Simulation summary

When (Mg, Ti)-codoped w-AlN with Mg on 16.7% and Ti on 16.7% of cation sites ((0001) film, -1% epitaxial strain, one Al₃₂Mg₈Ti₈N₄₈ SQS supercell) is calculated with r²SCAN+rVV10 (remark: not checked against measurements), the longitudinal sound speed along c at open circuit is 9.68 km/s.

We ran RPBE//r²SCAN+rVV10 on the reaction O-AlMe2* + O → O-AlMe(CH2)* + OH (hydrogen abstraction by a radical; following O-H* + AlMe3 → O-AlMe2* + CH4; the grafted Al is bonded to one O and one OH of the surface) on α-cristobalite SiO₂(101) terminated by 4.9 non-geminal single silanol groups per nm² (1.63 nm² surface cell) (remark: not checked against measurements; its electronic state is in doubt) and found that its reverse barrier (from the adsorbed products) is 0.17 eV and its overall barrier (largest rise from any state to a later one, desorption included) is 0.26 eV.